| Crystal | Case | Functional | Remark | Result |
|---|---|---|---|---|
| F out-diffusion at Si-terminated TaSi2(10-12) | 5 F adatoms per cell (4.9 nm⁻²), the most weakly bound one resurfacing from its preferred site at most 2.15 Å deep to its preferred surface site while the rest remain adsorbed | BEEF-vdW on rescaled rev-vdW-DF2 geometries | not checked against measurements; a host atom moved far off its site | ZPE-uncorrected overall barrier 0.30 eV |
| penetration of atomic sulfur into the silicon-terminated (011) surface of IrSi | axis convention b < a < c, θ(S) = 1.3 nm⁻², hop from the preferred site 0–2.15 Å deep to the preferred site 2.15–4.3 Å deep | rev-vdW-DF2 | not checked against measurements; metastable, as a structure with a displaced host atom lies over 1 eV lower; a whole plane shifted sideways, so it may depend on the slab's size | ZPE-uncorrected overall barrier 1.24 eV; ΔZPE‡ -0.04 eV; kinetic prefactor (300 °C) 1.2e+13 s⁻¹ |
| S penetration into RhAl(110) (Al/Rh termination) | θ = 1.3 S atoms nm⁻², penetration from the preferred surface site to the preferred site 2.15–4.3 Å deep | rev-vdW-DF2 | not checked against measurements; the saddle leads to a state with a displaced host atom | ZPE-uncorrected overall barrier 6.21 eV; ΔZPE‡ 0 eV; kinetic prefactor (300 °C) 3e+12 s⁻¹ |
| amorphous-phase AlOF | ligand transfer F* + AlH(CH3)2 → H* + AlF(CH3)2, which hands H to a top Al atom (originally bonded to 4 F and 2 O), A = 1.39 nm² per surface cell | HSE06-D3(BJ)//r²SCAN+rVV10 | r2SCAN+rVV10 missed its lab check on barriers; a higher saddle may lie on the way; a lower path may exist; a more strongly bound state lies off this path; one site of one small amorphous model; the barrier may be largely the molecule's release from another site; the ligand ends on another atom; the saddle may be that of another motion; the starting site has a lower form | overall barrier height with desorption, max(E_j − E_i) for state j after state i 2.06 eV |
| N diffusing inward at the Si-terminated hexagonal MoSi2(10-11) surface | N coverage 5.6 nm⁻² (4 per cell), least strongly bound atom, lowest-energy adsorption site → lowest-energy subsurface site (depth ≤ 2.15 Å), others stay on the surface | RPBE on rescaled rev-vdW-DF2 geometries | not checked against measurements; the layer reconstructs the surface, and other reconstructions may be lower; metastable, as a structure with another adatom moved lies lower; a whole plane shifted sideways, so it may depend on the slab's size; a lower route may have been missed; the saddle leads to a state with another adatom moved | ZPE-uncorrected overall barrier 1.00 eV |
| N penetration into IrAl(110) (Al/Ir termination) | N coverage 5.9 nm⁻² (3 per cell), least strongly bound atom, lowest-energy adsorption site → lowest-energy subsurface site (depth ≤ 2.15 Å), others stay on the surface | RPBE on rescaled rev-vdW-DF2 geometries | not checked against measurements; the layer reconstructs the surface, and other reconstructions may be lower; metastable, as a structure with two adatoms bonded lies lower; a lower route may have been missed; the saddle leads to a state with another adatom moved | ZPE-uncorrected overall barrier 1.69 eV |
| Ta(110) with 0.8 Cl per nm² on its terrace | etch step *TaOCl + *Cl → TaOCl2(g) (the Ta is an adatom, and takes Cl from the terrace), 1.23 nm² cell | r²SCAN+rVV10 | not checked against measurements; a higher saddle may lie on the way; the open-shell product is less sure | overall barrier height with desorption, max(E_j − E_i) for state j after state i 5.90 eV |
| inward migration of atomic hydrogen at the (100) surface of rhodium | H coverage 10.4 nm⁻² (6 per cell), least strongly bound atom, lowest-energy adsorption site → lowest-energy subsurface site (depth ≤ 2.15 Å), others stay on the surface | rev-vdW-DF2 | not checked against measurements; the saddle leads to a state with another adatom moved | ZPE-uncorrected overall barrier 1.10 eV; ΔZPE‡ 0.01 eV; kinetic prefactor (300 °C) 6.5e+12 s⁻¹ |
| α-cristobalite SiO2(101) with 4.9 single silanols per nm² | etch step (*O)SnF3 + H2O(g) → *OH + SnF3(OH)(g) (H2O breaking the last Sn-O back bond; once the site has reacted with 2 HF; Sn in place of the reacting Si atom; the site also has a dative bond to *OH), 1.63 nm² cell | HSE06-D3(BJ)//r²SCAN+rVV10 | r2SCAN+rVV10 missed its lab check on barriers; a better way to the gas may need less; a higher saddle may lie on the way; other bonds change too; the saddle may be that of another motion | overall barrier height (greatest energy of any state above any preceding one, desorption steps included) 2.27 eV |
| inward diffusion of H at the Ru(10-10) surface | the most weakly bound atom of an adsorbed layer of 10.1 H atoms/nm² (7 per cell), with the others left on the surface, from its most stable site on the surface to that up to 2.15 Å deep | rev-vdW-DF2 | not checked against measurements | ZPE-uncorrected overall barrier 1.04 eV; ΔZPE‡ 0.04 eV; kinetic prefactor (300 °C) 7.8e+12 s⁻¹ |
| amorphous-phase HfOF2 | ligand transfer F* + Al(CH3)3 → CH3* + AlF(CH3)2, which hands CH3 to a top Hf atom (originally bonded to 6 F), A = 1.39 nm² per surface cell | r²SCAN+rVV10 | this method missed its lab check on barriers; a higher saddle may lie on the way; a more strongly bound state lies off this path; one site of one small amorphous model; the barrier may be largely the molecule's release from another site | overall barrier height with desorption, max(E_j − E_i) for state j after state i 2.04 eV |
| fluorinated (111) surface of bixbyite Y2O3 bearing 3.1 bridging fluorine atoms per square nanometer | etch step *YF + *O + HF(g) + HF(g) → *YF-F + *O-H + HF(g) (HF splitting its H-F bond over YF and O, with a second HF as the proton's relay), at a site with one Y that starts bonded to O at 2.21, O at 2.27, O at 2.30, O at 2.32, O at 2.34 and F at 2.40 Å, 1.94 nm² cell | rev-vdW-DF2//r²SCAN+rVV10 | not checked against measurements; no saddle was found | overall barrier height (greatest energy of any state above any preceding one, desorption steps included) 0.71 eV |
| amorphous Al2O3 surface bearing 7.2 OH per square nanometre | etch step *Al + *OH + HF(g) → *Al-F + H2O(g) (HF turning OH into H2O), A = 1.11 nm² per surface cell | ωB97M-V//r²SCAN+rVV10 | not checked against measurements; a barrierless path may exist; a better way to the gas may need less; one patch of a glass that a learned potential made; other bonds change too; the surface is metastable, as it has a lower form | overall barrier height with desorption, max(E_j − E_i) for state j after state i 0.94 eV |
| amorphous HfO2 with an areal OH density of 6.7 groups/nm² | reaction O-H* + Ta(NMe2)5 → O-Ta(NMe2)4* + HNMe2 (first ligand exchange), lateral cell area of 1.19 nm² | ωB97M-V//r²SCAN+rVV10 | r2SCAN+rVV10 missed its lab check on barriers; a barrierless path may exist; one patch of a glass that a learned potential made; the path ends above the lowest product, and the step's own rise may be far lower | overall kinetic barrier for reaction and desorption (largest cumulative climb between any state and a later one) 0.40 eV |
| H-covered Ge(111) with one adatom bound to each topmost Ge | etch step (*Ge)GeF3 + HF(g) + HF(g) → *GeH + GeF4(g) + HF(g) (HF breaking the last Ge-Ge back bond, with a second HF as the proton's relay; once the site has reacted with 2 HF), 1.25 nm² slab model | HSE06-D3(BJ)//r²SCAN+rVV10 | r2SCAN+rVV10 missed its lab check on barriers; a better way to the gas may need less; other bonds change too; the product probably lies well above its usual form | overall barrier height (greatest energy of any state above any preceding one, desorption steps included) 2.39 eV |
| H-saturated diamond(111) surface with each top C bearing one H | etch step (*C)3CH + OH(g) → (*C)3C• + H2O(g) (OH• taking H), A = 0.88 nm² per surface cell | rev-vdW-DF2//r²SCAN+rVV10 | r2SCAN+rVV10 missed its lab check on barriers; no saddle was found; semilocal DFT tends to lower or remove radicals' barriers | overall barrier height with desorption, max(E_j − E_i) for state j after state i 0.32 eV |
| B out-diffusion at Sc-terminated ScSi(010) | axes c < a < b, 1.7 B atoms/nm², from the most stable site within 2.15 Å below the surface to the most stable surface site | r²SCAN+rVV10 on rescaled rev-vdW-DF2 geometries | not checked against measurements; run without spin, though it may be magnetic; metastable, as a structure with a displaced host atom lies over 1 eV lower | ZPE-uncorrected overall barrier 0.48 eV |
| HfF4(-111) surface | ligand transfer F* + SiCl2(CH3)2 → Cl* + SiFCl(CH3)2, which hands Cl to a top Hf atom (originally bonded to 6 F), A = 1.78 nm² per surface cell | HSE06-D3(BJ)//r²SCAN+rVV10 | r2SCAN+rVV10 missed its lab check on barriers; a more strongly bound state lies off this path | overall barrier height with desorption, max(E_j − E_i) for state j after state i 0.54 eV |
| (110) face of In0.5Ga0.5As with no preadsorbed species | etch step *AsH2 + *AsH → *As + AsH3(g) (AsH3 forming from AsH2 and a neighbouring AsH; once the site has reacted with 3 HBr), 1.46 nm² slab model | rev-vdW-DF2//r²SCAN+rVV10 | not checked against measurements; a better way to the gas may need less; a higher saddle may lie on the way; the alloy is an ordered stand-in; the initial surface may have a lower form | overall barrier height (greatest energy of any state above any preceding one, desorption steps included) 1.63 eV |
| InF3(01-12) | ligand transfer F* + SiCl3(CH3) → Cl* + SiFCl2(CH3), which hands Cl to a top In atom (originally bonded to 6 F), 1.17 nm² cell | HSE06-D3(BJ)//r²SCAN+rVV10 | r2SCAN+rVV10 missed its lab check on barriers; a more strongly bound state lies off this path | overall barrier height with desorption, max(E_j − E_i) for state j after state i 0.34 eV |
| β-Si3N4 (0001) slab, Si-H coverage 6.0 nm⁻² and NH coverage 6.0 nm⁻² | etch step (*N)2(*NH)SiH + HF(g) + NH3(g) → (*N)(*NH)SiHF + *NH + NH3(g) (HF breaking the Si-N back bond (to *N), with NH3 as the proton's relay), 1.50 nm² slab model | rev-vdW-DF2//r²SCAN+rVV10 | r2SCAN+rVV10 missed its lab check on barriers; a better way to the gas may need less | overall barrier height (greatest energy of any state above any preceding one, desorption steps included) 1.19 eV |
| OH-functionalized amorphous InGaZnO4 (6.9 groups/nm²) | reaction O-H* + In(NMe2)3 → O-In(NMe2)2* + HNMe2 (first ligand exchange), lateral cell size 1.16 nm² | rev-vdW-DF2//r²SCAN+rVV10 | r2SCAN+rVV10 missed its lab check on barriers; a barrierless path may exist; a higher saddle may lie on the way; a lower path may exist; one patch of a glass that a learned potential made; the path ends above the lowest product, and the step's own rise may be far lower | overall kinetic barrier (largest E_later − E_earlier over all pairs of states, counting desorption) 1.29 eV |
| hydroxylated bixbyite In2O3(111), with 3.4 bridging OH per nm² | reaction O-InMe2* + O → O-InOMe* + Me (ligand's substitution by a radical; following O-H* + InMe3 → O-InMe2* + CH4; the grafted In is bonded to one O and one OH of the surface), 1.78 nm² cell | RPBE//r²SCAN+rVV10 | not checked against measurements; no saddle was found | overall kinetic barrier for reaction and desorption (largest cumulative climb between any state and a later one) 0.00 eV |
| outward hopping of O atoms at the Ti5Si3(0001) surface with Si/Ti termination | 5 O adatoms per cell (10.4 nm⁻²), the most weakly bound one resurfacing from its preferred site at most 2.15 Å deep to its preferred surface site while the rest remain adsorbed | RPBE on rescaled rev-vdW-DF2 geometries | not checked against measurements; the saddle leads to a state with another adatom moved | ZPE-uncorrected overall barrier 2.08 eV |